praseodymium oxysulfide (P-3m1), +0.5% biaxial strain in the (11-20) plane; GGA-PBEsol; net magnetic moment μ 0.80 μ_B/atom
Y2Mo2O7 (Fd-3m), at 15 GPa; HSE; net magnetic moment μ 0.36 μ_B/atom
manganese mononitride (I4/mmm), +2% biaxial strain in the (001) plane, other dimensions held; GGA-PBEsol; net magnetic moment μ 0.00 μ_B/atom
CuCrTe2 (R-3m), at 8 GPa; r²SCAN (remark: doubtful: it relaxed to a cell whose proportions differ from the given one's by over 8%); net magnetic moment μ 0.75 μ_B/atom
Hf2Ir2Co2ZnIn (P-4m2); LDA (remark: doubtful: it relaxed to a cell whose proportions differ from the given one's by over 8%); net magnetic moment μ 0.00 μ_B/atom
PbNiC2O6 (R-3m), at 2.5 GPa; LAK; net magnetic moment μ 0.20 μ_B/atom
FePt4Ni4 (I4/mmm); GGA-PBEsol; net magnetic moment μ 0.78 μ_B/atom
Cr3NiN (P-4m2), on the lattice of Cr3PtN; GGA-PBEsol; net magnetic moment μ 0.00 μ_B/atom
FeTlO3 (R-3), +1.5% shear strain between [1-100] and [11-20]; GGA-PBEsol; net magnetic moment μ 0.00 μ_B/atom
vanadium dioxide (Fm-3m); TPSS; net magnetic moment μ 0.33 μ_B/atom
Mg2LaNi9 (R-3m); LAK (remark: doubtful); net magnetic moment μ 0.32 μ_B/atom
Eu3Sn2Se2Te3 (C2/m); r²SCAN; net magnetic moment μ 2.10 μ_B/atom
Mn3CoAl4 (P4/mmm); MS0; net magnetic moment μ 0.96 μ_B/atom
LaFe4Al8 (I4/mmm), at 5 GPa; WC; net magnetic moment μ 0.43 μ_B/atom
RbLiRhF6 (P312); PBEsol+SOC; net magnetic moment μ 0.07 μ_B/atom
UAu2 (Cmmm), +1% biaxial strain in the (001) plane; PBEsol+SOC; net magnetic moment μ 0.00 μ_B/atom
SrTi2V2O9 (P1); r²SCAN; net magnetic moment μ 0.14 μ_B/atom
MnMo7 (P4/mmm), +0.8% biaxial strain in the (100) plane; GGA-PBEsol; net magnetic moment μ 0.18 μ_B/atom
CoV (Pm-3m), -1% uniaxial strain along [110]; GGA-PBEsol; net magnetic moment μ 0.91 μ_B/atom
LiNi3C (Pm-3m); PBEsol+SOC; net magnetic moment μ 0.10 μ_B/atom
Mn5Co6Si (Immm), +4.5% biaxial strain in the (001) plane, other dimensions held; GGA-PBEsol; net magnetic moment μ 1.75 μ_B/atom
Fe2Pt2Ni3 (Cmmm), +0.5% uniaxial strain along [100]; BEEF-vdW; net magnetic moment μ 1.14 μ_B/atom
eta-Mn3N2 (I4/mmm), spins ferromagnetic; AM05 (remark: doubtful: the result may owe much to the strain of another method's geometry); net magnetic moment μ 1.76 μ_B/atom
NiMoF6 (R-3); HSE; net magnetic moment μ 0.00 μ_B/atom